DFT results

| compound | symmetry | case | functional | remark | calculated occupied-unoccupied gap [eV] |
|---|---|---|---|---|---|
| TlNaFr2Cl6 | No. 225 | neutral Na-on-Tl antisite, 40-atom cell | DFT-PBEsol | doubtful: the cell's symmetry or starting geometry may have kept it from a lower structure | 0.000 |